Relaxed structures from a DFT study of a Ga vacancy near the interface of SiO2 on the polar faces of Al0.25Ga0.75N

They can include metastable forms and reference structures, such as a clean host or a free molecule. Learned potentials proposed many of the starting structures, and made any amorphous part.

A periodic cell (Al20Ga58H6N75O73Si33, charge +1, net moment 4 μB), relaxed in r2SCAN:
265
Lattice="11.4786 0 0 -0.4415 11.4701 0 0.8757 -0.6175 24.9292" pbc="T T T"
N 2.303 8.829 0.444
N 8.498 7.165 0.487
N 4.629 11.054 0.579
N 9.408 4.146 0.685
N 6.245 4.884 0.747
N 3.298 5.708 0.719
N 0.165 6.437 0.705
N 5.426 7.924 0.683
N 1.041 3.385 0.844
N 10.76 9.553 0.843
N 7.788 10.315 0.841
N 1.886 0.408 0.864
N 10.381 1.125 0.924
N 7.231 1.895 0.863
N 4.138 2.688 0.95
Ga 8.035 5.396 1.244
Ga 10.296 7.702 1.221
Ga 4.098 9.293 1.205
Ga 6.795 0.076 1.338
Ga 3.751 0.839 1.298
Ga 11.161 4.688 1.327
Ga 1.927 7.024 1.258
Ga 7.224 8.506 1.295
Al 1.059 10.059 1.27
Ga 9.019 2.38 1.397
Ga 2.792 3.966 1.421
Al 5.023 6.165 1.367
Al 9.492 10.849 1.422
Al 0.6 1.648 1.451
Ga 5.915 3.159 1.492
N 8.044 5.445 3.246
N 10.283 7.717 3.214
N 4.114 9.223 3.217
N 1.113 9.98 3.194
N 6.781 0.085 3.296
N 3.736 0.849 3.282
N 0.636 1.639 3.319
N 8.982 2.397 3.347
N 11.181 4.682 3.278
N 5.013 6.214 3.272
N 1.983 7.01 3.253
N 7.168 8.48 3.258
N 9.454 10.794 3.3
N 5.918 3.199 3.409
N 2.816 3.992 3.36
Al 5.427 7.984 3.849
Ga 10.795 9.506 3.84
Ga 1.96 0.325 3.867
Ga 10.335 1.12 3.921
Ga 4.13 2.647 3.936
Ga 1.041 3.429 3.939
Ga 9.405 4.201 3.907
Al 6.322 4.971 3.905
Al 3.271 5.744 3.9
Ga 0.179 6.472 3.851
Ga 8.523 7.219 3.872
Al 2.391 8.758 3.873
Ga 7.672 10.277 3.896
Ga 4.582 11.016 3.909
Ga 7.217 1.868 3.959
N 1.951 0.339 5.821
N 6.328 4.973 5.807
N 3.244 5.753 5.812
N 0.201 6.442 5.835
N 5.418 8.021 5.769
N 2.413 8.738 5.811
N 10.79 9.523 5.794
N 10.332 1.109 5.865
N 7.202 1.838 5.904
N 4.124 2.646 5.884
N 1.006 3.44 5.878
N 9.458 4.209 5.862
N 8.536 7.247 5.866
N 7.638 10.315 5.862
N 4.612 11.003 5.887
Ga 8.993 2.393 6.446
Ga 2.792 3.955 6.448
Al 11.196 4.692 6.439
Al 1.939 6.981 6.411
Ga 10.33 7.745 6.397
Ga 7.181 8.515 6.447
Al 4.15 9.253 6.448
Ga 1.07 10.034 6.447
Ga 9.445 10.779 6.438
Al 6.777 0.087 6.479
Ga 3.712 0.837 6.472
Ga 0.63 1.619 6.466
Ga 5.905 3.184 6.477
Ga 8.091 5.456 6.47
Ga 5.019 6.246 6.495
N 11.199 4.661 8.336
N 1.953 6.957 8.323
N 10.568 7.859 8.315
N 6.773 0.113 8.387
N 3.689 0.882 8.434
N 0.665 1.572 8.42
N 8.992 2.368 8.375
N 5.868 3.218 8.442
N 2.819 3.914 8.392
N 7.976 5.192 8.393
N 6.953 8.65 8.387
N 4.18 9.232 8.375
N 1.092 10.108 8.425
N 9.454 10.765 8.388
N 5.064 6.243 8.511
Al 4.12 2.666 8.943
Ga 2.378 8.758 8.931
Ga 10.331 1.099 8.982
Ga 7.218 1.915 9.029
Ga 1.05 3.379 9.042
Ga 9.464 4.131 9.034
Ga 3.277 5.672 9.041
Ga 0.166 6.421 8.965
Ga 7.689 10.318 9.032
Ga 4.572 11.044 9.036
Al 1.981 0.378 9.059
Ga 10.81 9.6 9.118
Al 6.267 4.932 9.171
Al 5.371 7.985 9.199
N 4.095 2.727 10.78
N 10.312 1.109 10.887
N 9.45 4.095 10.936
N 0.175 6.482 10.88
N 2.369 8.687 10.87
N 7.71 10.285 10.944
N 2.008 0.394 11.009
N 7.267 1.919 10.982
N 0.999 3.306 10.99
N 3.214 5.717 11.028
N 4.546 11.023 11.03
N 6.313 4.925 11.111
N 10.847 9.591 11.106
Al 1.897 6.953 11.219
N 5.342 8.073 11.171
N 8.564 7.237 11.368
Ga 6.802 0.12 11.537
Ga 3.818 1.007 11.535
Ga 11.21 4.665 11.541
Al 0.563 1.534 11.575
Al 9.035 2.357 11.57
Ga 5.821 3.069 11.597
Ga 1.206 10.067 11.622
Ga 9.444 10.835 11.593
Ga 2.758 3.885 11.664
Ga 8.154 5.348 11.68
Ga 7.19 8.571 11.74
Al 3.945 9.344 11.679
Ga 4.975 6.205 11.836
Ga 10.408 7.754 11.771
O 5.055 1.966 13.036
O 2.658 9.783 13.113
O 11.727 0.927 13.187
H 2.801 3.786 13.182
O 6.972 -0.011 13.308
O 9.342 2.133 13.259
O 11.369 5.156 13.271
H 10.653 7.874 13.289
O 8.67 5.175 13.399
O 7.476 8.945 13.506
O 4.99 6.013 13.651
O 9.096 11.035 13.754
Si 10.318 1.079 13.981
Si 7.493 10.444 14.08
Si 10.067 5.221 14.208
O 3.276 7.707 14.559
Si 5.188 2.281 14.652
Si 3.005 9.289 14.685
O 6.376 3.411 14.758
O 4.404 10.048 14.889
Si 4.124 6.368 14.969
O 3.716 2.745 15.131
O 10.057 6.563 15.146
O 10.159 4.002 15.249
O 2.969 5.253 15.251
O 10.641 1.456 15.512
O 5.573 1.026 15.576
O 6.908 10.52 15.595
O 1.149 3.245 15.702
Si 2.68 3.766 15.835
O 1.904 9.542 15.833
O 7.729 5.606 15.877
Si 5.348 10.928 15.872
Si 11.068 2.953 16.043
Si 7.104 4.089 16.057
O 5.014 6.617 16.337
Si 8.923 6.684 16.282
O 8.633 8.284 16.513
O 10.933 9.649 16.639
O 8.12 3.029 16.736
O 5.895 4.294 17.12
Si 0.974 9.389 17.177
Si 9.484 9.4 17.349
O 4.829 10.561 17.346
O 2.984 3.789 17.398
O 10.606 3.058 17.599
O 8.641 10.763 17.62
Si 5.567 5.787 17.662
O 9.45 6.183 17.73
O 1.077 7.925 17.909
Si 9.042 2.976 18.084
O 1.436 10.531 18.251
O 6.905 6.299 18.474
O 4.375 5.652 18.732
Si 3.127 4.613 18.76
O 9.884 8.915 18.847
Si 5.356 -0.465 18.903
Si 8.468 0.038 18.949
O 8.842 1.598 18.877
Si 8.412 5.794 18.918
O 1.815 5.533 18.978
O 6.895 -0.103 19.126
O 4.491 0.894 19.122
O 8.553 4.18 19.066
Si 1.374 7.06 19.279
Si 1.684 -0.371 19.776
O 3.397 3.436 19.82
O 4.441 9.721 19.791
O 2.101 1.179 19.972
O 2.594 7.808 20.026
Si 3.585 1.856 20.085
Si 9.95 9.845 20.187
O 11.187 10.875 20.192
O 8.887 6.513 20.278
O 11.562 6.888 20.263
O 8.651 10.786 20.261
Si 3.264 9.103 20.723
O 2.144 10.267 20.828
Si 10.176 7.128 21.05
O 10.035 8.721 21.326
O 4.341 1.893 21.509
O 5.802 -0.259 22.067
O 3.65 8.659 22.244
Si 5.259 1.152 22.588
O 10.102 6.448 22.553
O 5.355 4.17 23.234
O 1.556 7.307 23.241
O 6.158 8.628 23.152
O 11.488 4.268 23.285
O 2.758 4.692 23.342
O 6.458 1.924 23.371
O 10.203 1.904 23.381
O 8.789 4.1 23.385
O 7.402 6.241 23.394
O 1.561 0.874 23.493
O 4.686 6.598 23.537
Si 2.703 8.373 23.547
Ga 6.029 10.367 23.507
O 8.215 -0.571 23.564
O 8.739 8.316 23.574
O 10.351 10.336 23.623
O 4.147 0.633 23.734
Ga 7.027 3.706 23.719
Ga 1.197 5.566 23.671
Si 8.96 6.728 23.671
O 2.004 9.853 23.68
Si 10.216 3.45 23.792
Si 4.21 5.064 23.842
Si 6.155 7.227 23.831
Ga 11.294 0.583 23.867
Si 2.728 -0.063 24.029
Si 8.875 9.846 23.994
H 1.948 2.754 24.747
H 8.068 1.25 24.766
H 11.582 9.028 24.75
H 5.106 2.115 24.866

A periodic cell (Al20Ga58H6N75O73Si33, charge +1, net moment 2 μB), relaxed in r2SCAN:
265
Lattice="11.4786 0 0 -0.4415 11.4701 0 0.8757 -0.6175 24.9292" pbc="T T T"
N 8.502 7.163 0.489
N 2.3 8.829 0.458
N 4.631 11.052 0.583
N 9.41 4.148 0.699
N 3.296 5.711 0.73
N 0.164 6.438 0.718
N 5.428 7.924 0.688
N 6.247 4.885 0.755
N 1.886 0.403 0.874
N 10.379 1.119 0.937
N 7.231 1.894 0.868
N 1.037 3.388 0.855
N 10.759 9.55 0.857
N 7.795 10.312 0.853
N 4.139 2.687 0.953
Ga 10.295 7.702 1.24
Ga 4.099 9.292 1.21
Ga 6.798 0.073 1.341
Ga 3.753 0.837 1.301
Ga 11.161 4.694 1.349
Ga 8.036 5.399 1.255
Ga 1.921 7.023 1.276
Ga 7.229 8.501 1.305
Al 1.054 10.056 1.29
Ga 9.019 2.379 1.402
Ga 2.792 3.965 1.424
Al 5.024 6.166 1.374
Al 9.495 10.842 1.446
Al 0.6 1.647 1.455
Ga 5.916 3.159 1.498
N 10.28 7.715 3.232
N 4.114 9.221 3.22
N 1.102 9.976 3.217
N 6.782 0.083 3.3
N 3.737 0.847 3.284
N 0.635 1.64 3.321
N 11.181 4.691 3.303
N 8.044 5.449 3.258
N 5.012 6.213 3.277
N 1.973 7.006 3.276
N 7.172 8.474 3.268
N 9.461 10.784 3.326
N 8.982 2.396 3.352
N 5.918 3.198 3.414
N 2.818 3.988 3.361
Ga 1.959 0.325 3.868
Ga 10.336 1.12 3.923
Ga 4.13 2.645 3.939
Ga 1.044 3.428 3.94
Ga 9.4 4.2 3.914
Al 6.323 4.97 3.911
Al 3.271 5.739 3.901
Ga 0.162 6.484 3.901
Ga 8.53 7.219 3.908
Al 5.428 7.981 3.855
Al 2.393 8.756 3.878
Ga 10.788 9.484 3.891
Ga 7.669 10.272 3.904
Ga 4.583 11.014 3.911
Ga 7.217 1.866 3.963
N 1.951 0.34 5.819
N 6.327 4.969 5.812
N 3.247 5.745 5.808
N 5.418 8.017 5.774
N 2.421 8.738 5.809
N 10.333 1.112 5.864
N 7.201 1.835 5.908
N 4.125 2.643 5.887
N 1.01 3.435 5.875
N 9.451 4.206 5.866
N 0.18 6.459 5.903
N 8.538 7.247 5.899
N 10.778 9.489 5.863
N 7.632 10.311 5.868
N 4.612 11.002 5.89
Ga 8.991 2.391 6.448
Al 11.193 4.679 6.434
Al 1.951 6.981 6.401
Al 4.154 9.252 6.449
Ga 1.08 10.032 6.436
Ga 9.435 10.786 6.431
Al 6.775 0.085 6.483
Ga 3.713 0.835 6.473
Ga 0.631 1.616 6.467
Ga 5.905 3.181 6.481
Ga 2.793 3.951 6.45
Ga 8.087 5.456 6.482
Ga 5.019 6.241 6.497
Ga 7.179 8.508 6.461
Ga 10.29 7.74 6.599
N 11.208 4.63 8.32
N 2.006 6.952 8.299
N 6.775 0.113 8.391
N 3.698 0.883 8.437
N 0.669 1.564 8.421
N 8.993 2.369 8.377
N 5.869 3.215 8.448
N 2.823 3.908 8.396
N 7.979 5.192 8.401
N 6.958 8.643 8.398
N 4.188 9.23 8.376
N 1.132 10.123 8.406
N 9.449 10.785 8.377
N 5.073 6.235 8.514
N 10.393 7.797 8.6
Ga 0.23 6.404 8.848
Al 4.123 2.662 8.946
Ga 2.388 8.752 8.919
Ga 10.332 1.105 8.982
Ga 7.221 1.913 9.031
Ga 1.055 3.367 9.043
Ga 9.469 4.134 9.024
Ga 3.291 5.664 9.041
Ga 10.846 9.63 8.998
Ga 7.692 10.313 9.024
Ga 4.577 11.041 9.037
Al 1.993 0.378 9.055
Al 6.272 4.927 9.172
Al 5.372 7.978 9.194
Ga 10.213 7.692 10.745
N 4.08 2.71 10.785
N 0.184 6.427 10.801
N 10.306 1.089 10.89
N 9.438 4.086 10.925
N 2.352 8.668 10.857
N 7.697 10.275 10.939
N 1.992 0.365 11.006
N 7.262 1.914 10.985
N 0.989 3.288 10.995
N 3.198 5.708 11.031
N 4.539 11.011 11.034
N 6.293 4.912 11.115
N 10.817 9.546 11.073
Al 1.871 6.94 11.208
N 5.32 8.062 11.169
Ga 6.793 0.118 11.54
Ga 3.802 0.987 11.536
Ga 11.196 4.652 11.523
Al 0.556 1.512 11.577
Al 9.034 2.345 11.572
Ga 5.806 3.052 11.599
N 8.55 7.221 11.568
Ga 1.171 10.027 11.593
Ga 9.437 10.806 11.575
Ga 2.745 3.872 11.668
Ga 8.121 5.283 11.715
Ga 7.132 8.591 11.74
Al 3.92 9.336 11.677
Ga 4.954 6.194 11.838
H 8.815 7.314 12.56
O 5.048 1.954 13.039
O 2.65 9.761 13.104
O 11.729 0.896 13.188
H 2.789 3.781 13.187
O 11.328 5.215 13.231
O 6.978 0.007 13.311
O 9.362 2.132 13.258
O 8.632 5.014 13.42
O 7.449 8.959 13.508
O 4.992 6.021 13.654
O 9.091 11.029 13.778
Si 10.323 1.069 13.984
Si 7.485 10.456 14.093
Si 10.038 5.211 14.184
O 3.275 7.709 14.571
Si 5.19 2.28 14.651
O 6.368 3.418 14.745
Si 3.002 9.291 14.68
O 4.394 10.065 14.879
Si 4.123 6.371 14.973
O 9.957 6.634 15.009
O 3.722 2.744 15.133
O 2.971 5.252 15.25
O 10.227 4.076 15.298
O 10.645 1.481 15.506
O 5.578 1.034 15.586
O 6.893 10.524 15.604
O 1.174 3.227 15.716
Si 2.696 3.767 15.844
O 7.7 5.638 15.847
O 1.902 9.55 15.828
Si 5.334 10.933 15.877
Si 7.104 4.108 16.032
Si 11.091 2.964 16.052
Si 8.895 6.723 16.224
O 5.009 6.621 16.341
O 8.623 8.322 16.488
O 10.938 9.656 16.635
O 8.145 3.063 16.697
O 5.908 4.301 17.114
Si 0.979 9.398 17.176
Si 9.484 9.422 17.337
O 4.801 10.562 17.345
O 3.009 3.799 17.404
O 10.62 3.046 17.607
O 8.654 10.793 17.604
Si 5.578 5.793 17.659
O 9.455 6.208 17.659
O 1.085 7.936 17.91
Si 9.046 2.992 18.06
O 1.442 10.54 18.249
O 6.92 6.322 18.449
O 4.398 5.652 18.743
Si 3.142 4.621 18.768
O 9.87 8.929 18.835
Si 5.35 -0.461 18.902
Si 8.465 0.057 18.932
O 8.808 1.623 18.858
Si 8.435 5.821 18.87
O 8.571 4.21 19.029
O 1.829 5.544 18.976
O 6.894 -0.111 19.102
O 4.495 0.904 19.127
Si 1.386 7.07 19.279
Si 1.685 -0.367 19.776
O 3.398 3.443 19.829
O 4.442 9.732 19.801
O 2.104 1.182 19.977
O 2.609 7.813 20.026
Si 3.587 1.861 20.092
O 8.912 6.531 20.233
Si 9.943 9.858 20.177
O 8.651 10.811 20.247
O 11.186 10.881 20.182
O 11.575 6.907 20.265
Si 3.266 9.11 20.731
O 2.138 10.266 20.83
Si 10.179 7.141 21.039
O 10.026 8.733 21.315
O 4.341 1.893 21.518
O 5.81 -0.256 22.072
O 3.647 8.664 22.254
O 10.09 6.452 22.536
Si 5.259 1.151 22.596
O 5.354 4.173 23.247
O 1.557 7.306 23.249
O 6.16 8.627 23.153
O 11.484 4.277 23.294
O 6.456 1.927 23.379
O 10.207 1.907 23.397
O 8.79 4.101 23.396
O 2.758 4.691 23.353
O 7.402 6.241 23.397
O 1.561 0.876 23.51
O 4.684 6.601 23.545
Ga 6.032 10.366 23.512
O 8.219 -0.573 23.577
O 8.743 8.316 23.58
Si 2.7 8.373 23.557
O 10.355 10.335 23.625
O 4.148 0.626 23.739
Ga 7.028 3.709 23.729
Ga 1.198 5.567 23.686
Si 8.962 6.727 23.67
O 1.998 9.852 23.686
Si 10.218 3.453 23.806
Si 6.157 7.228 23.836
Ga 11.293 0.58 23.88
Si 4.209 5.068 23.854
Si 2.727 -0.067 24.039
Si 8.881 9.844 24.004
H 8.069 1.251 24.771
H 1.938 2.763 24.758
H 11.58 9.025 24.765
H 5.111 2.115 24.868

A periodic cell (Al20Ga58H6N75O73Si33, net moment 3 μB), relaxed in r2SCAN:
265
Lattice="11.4786 0 0 -0.4415 11.4701 0 0.8757 -0.6175 24.9292" pbc="T T T"
N 2.27 8.833 0.431
N 8.474 7.171 0.478
N 4.597 11.05 0.559
N 9.377 4.152 0.669
N 6.22 4.89 0.73
N 3.269 5.714 0.699
N 0.132 6.441 0.681
N 5.403 7.924 0.66
N 7.196 1.897 0.842
N 1.006 3.391 0.825
N 10.727 9.552 0.825
N 7.759 10.311 0.82
N 1.846 0.403 0.851
N 10.346 1.126 0.909
N 4.105 2.695 0.938
Ga 8.007 5.403 1.238
Ga 1.89 7.024 1.247
Ga 10.267 7.704 1.218
Ga 4.069 9.289 1.188
Ga 6.765 0.076 1.317
Ga 3.716 0.842 1.274
Ga 11.129 4.697 1.32
Ga 7.196 8.504 1.288
Al 1.02 10.057 1.268
Al 0.565 1.653 1.431
Ga 8.983 2.384 1.376
Ga 2.757 3.972 1.403
Al 4.994 6.168 1.351
Al 9.461 10.846 1.411
Ga 5.884 3.163 1.477
N 8.004 5.45 3.23
N 4.974 6.214 3.25
N 1.938 7.006 3.238
N 10.243 7.715 3.2
N 7.131 8.476 3.24
N 4.076 9.221 3.189
N 1.064 9.977 3.184
N 6.74 0.088 3.268
N 3.697 0.85 3.253
N 0.597 1.646 3.292
N 8.94 2.402 3.318
N 2.779 3.994 3.335
N 11.142 4.693 3.268
N 9.419 10.788 3.286
N 5.878 3.203 3.389
Ga 1.919 0.328 3.843
Al 5.387 7.982 3.835
Al 2.353 8.756 3.85
Ga 10.295 1.125 3.89
Ga 7.177 1.871 3.939
Ga 4.09 2.648 3.919
Ga 1.005 3.433 3.918
Ga 9.362 4.203 3.891
Al 6.283 4.973 3.894
Al 3.232 5.743 3.882
Ga 0.128 6.484 3.874
Ga 8.49 7.221 3.881
Ga 10.746 9.488 3.859
Ga 7.627 10.276 3.872
Ga 4.54 11.016 3.888
N 5.369 8.017 5.746
N 1.903 0.341 5.785
N 10.283 1.121 5.821
N 0.969 3.441 5.847
N 9.407 4.212 5.835
N 6.282 4.97 5.79
N 3.204 5.748 5.783
N 2.376 8.736 5.767
N 10.727 9.492 5.815
N 7.579 10.314 5.823
N 7.154 1.841 5.877
N 4.079 2.645 5.861
N 0.145 6.457 5.861
N 8.489 7.245 5.857
N 4.56 11.002 5.858
Al 6.725 0.088 6.449
Ga 0.581 1.619 6.435
Ga 8.944 2.398 6.425
Ga 2.751 3.957 6.437
Al 11.149 4.683 6.41
Al 1.91 6.988 6.386
Ga 7.133 8.511 6.428
Al 4.101 9.249 6.429
Ga 1.033 10.025 6.403
Ga 9.383 10.793 6.386
Ga 3.661 0.837 6.455
Ga 5.857 3.184 6.468
Ga 8.042 5.46 6.464
Ga 4.973 6.241 6.488
Ga 10.247 7.735 6.553
N 6.717 0.12 8.344
N 8.938 2.381 8.348
N 11.158 4.632 8.289
N 1.963 6.964 8.278
N 4.128 9.226 8.346
N 1.066 10.109 8.348
N 9.377 10.801 8.312
N 3.634 0.883 8.413
N 0.607 1.571 8.376
N 5.815 3.216 8.43
N 2.781 3.916 8.38
N 7.928 5.195 8.38
N 6.902 8.646 8.353
N 5.023 6.231 8.497
N 10.338 7.777 8.513
Ga 0.187 6.411 8.817
Ga 10.273 1.107 8.95
Al 4.07 2.662 8.941
Ga 10.767 9.625 8.936
Al 1.909 0.355 9.011
Ga 7.168 1.91 9.01
Ga 1.007 3.372 9.011
Ga 9.421 4.142 9.011
Ga 3.233 5.679 9.047
Ga 2.323 8.77 8.954
Ga 7.63 10.32 8.983
Ga 4.527 11.032 8.999
Al 6.225 4.926 9.168
Al 5.324 7.98 9.168
Ga 10.123 7.688 10.671
N 4.032 2.686 10.791
N 0.124 6.446 10.76
N 1.879 0.351 10.924
N 10.249 1.097 10.857
N 9.39 4.089 10.914
N 2.291 8.703 10.883
N 10.65 9.53 10.902
N 7.607 10.288 10.89
N 7.216 1.909 10.95
N 0.945 3.314 10.951
N 3.134 5.719 11.04
N 4.484 11.006 10.98
N 6.247 4.904 11.109
N 5.295 8.052 11.118
Al 1.803 6.977 11.228
Ga 3.662 0.918 11.364
Ga 6.715 0.126 11.521
Al 0.511 1.537 11.512
Al 8.979 2.343 11.546
Ga 11.153 4.674 11.492
N 8.482 7.197 11.515
Ga 9.359 10.802 11.504
Ga 5.765 3.043 11.608
Ga 2.695 3.868 11.667
Ga 8.076 5.277 11.728
Ga 7.092 8.591 11.696
Al 3.901 9.314 11.687
Ga 0.956 9.99 11.741
Ga 4.912 6.208 11.822
H 8.769 7.32 12.499
O 5.184 2.054 13.09
O 11.716 1.104 13.166
O 9.262 2.158 13.245
H 2.749 3.74 13.185
O 11.336 5.243 13.198
O 3.124 9.569 13.25
O 6.933 -0.077 13.282
O 8.65 5.08 13.434
O 7.529 8.946 13.451
O 5.006 6.121 13.643
O 9.118 11.069 13.648
Si 10.298 1.136 13.93
Si 7.544 10.448 14.023
Si 10.069 5.227 14.185
Si 5.305 2.267 14.697
Si 3.209 9.212 14.838
O 6.436 3.441 14.892
Si 4.223 6.299 15.049
O 3.306 7.619 14.973
O 10.026 6.62 15.066
O 3.812 2.618 15.217
O 3.114 5.125 15.241
O 4.59 9.909 15.245
O 10.303 4.062 15.268
O 10.622 1.48 15.476
O 5.734 0.997 15.584
O 7.115 10.558 15.578
O 1.253 3.159 15.709
O 1.963 9.607 15.828
Si 2.784 3.672 15.865
Si 11.157 2.936 16.02
O 7.834 5.561 15.98
Si 5.572 10.935 15.982
Si 7.223 4.038 16.175
Si 9 6.694 16.308
O 5.198 6.445 16.372
O 8.693 8.287 16.581
O 10.962 9.712 16.705
O 8.277 2.97 16.785
Si 1.037 9.445 17.162
O 6.088 4.195 17.328
O 3.071 3.774 17.433
Si 9.521 9.417 17.424
O 5.242 10.686 17.525
O 10.758 3.034 17.596
Si 5.719 5.715 17.75
O 9.594 6.203 17.739
O 8.617 10.733 17.768
O 1.128 7.986 17.924
Si 9.214 2.951 18.123
O 1.524 10.581 18.24
O 7.046 6.282 18.547
Si 3.214 4.638 18.77
O 4.492 5.642 18.786
O 1.923 5.595 18.938
Si 8.571 5.791 18.937
O 9.954 8.912 18.909
O 9.054 1.598 18.97
Si 5.534 -0.37 19.067
Si 8.575 0.07 19.118
O 8.74 4.181 19.083
O 4.57 0.935 19.196
Si 1.469 7.109 19.271
O 7.018 0.08 19.47
Si 1.775 -0.33 19.759
O 3.442 3.485 19.867
O 4.573 9.764 19.857
O 2.147 1.231 19.952
O 2.689 7.873 20.007
Si 3.625 1.903 20.114
Si 10.073 9.837 20.246
O 11.292 10.881 20.202
O 9.031 6.512 20.302
O 11.693 6.878 20.299
O 8.783 10.78 20.397
Si 3.354 9.154 20.737
O 2.256 10.338 20.817
Si 10.308 7.123 21.088
O 10.208 8.712 21.378
O 4.325 1.932 21.565
O 5.765 -0.248 22.089
O 3.665 8.685 22.271
Si 5.238 1.163 22.621
O 10.164 6.448 22.595
O 6.172 8.623 23.123
O 5.34 4.172 23.223
O 1.553 7.305 23.212
O 11.489 4.238 23.273
O 2.741 4.703 23.318
O 6.445 1.928 23.395
O 10.167 1.904 23.369
O 8.775 4.106 23.359
O 7.408 6.246 23.374
O 1.533 0.881 23.479
O 4.683 6.598 23.512
O 8.746 8.32 23.532
Si 2.68 8.383 23.54
Ga 6.002 10.354 23.505
O 8.186 -0.572 23.552
O 10.324 10.348 23.607
Ga 7.014 3.718 23.713
Ga 1.172 5.567 23.653
Si 8.967 6.735 23.66
O 1.963 9.857 23.653
O 4.117 0.634 23.752
Si 10.196 3.451 23.779
Si 4.192 5.07 23.823
Si 6.152 7.224 23.809
Ga 11.265 0.59 23.855
Si 2.692 -0.065 24.019
Si 8.851 9.847 23.975
H 8.027 1.256 24.746
H 1.908 2.767 24.728
H 11.551 9.024 24.732
H 5.08 2.133 24.855
